Simulation summary

trigonal Cd₅MgS₃Se₃ [P3m1] by DFT (PBEsol) => bulk modulus B_0 55 GPa
Hf6BSnSi [P-6] by PET-OMat-S (machine-learned potential) => bulk modulus B_0 127 GPa
tetragonal Ag₃Na₅O₄ [I4/mmm] by MACE-MPA-0 (machine-learned potential) => bulk modulus B_0 41 GPa
tetragonal C₂Cr₆GeZn [P4/mmm] by DFT-LDA => bulk modulus B_0 262 GPa
orthorhombic IrNiW₂ [Pmmm] by PET-OMat-S (machine-learned potential) => bulk modulus B_0 282 GPa
HfZr2CrN4 [P4mm] by MACE-MPA-0 (machine-learned potential) (remark: not the ground state) => bulk modulus B_0 252 GPa
trigonal ordered InP₀.₅As₀.₅ [P3m1] by GFN1-xTB (tight binding) => bulk modulus B_0 61 GPa
face-centered cubic Pd by DFT (r2SCAN) => bulk modulus B_0 186 GPa [observed: bulk modulus 193.06 GPa (cubic, 298 K)]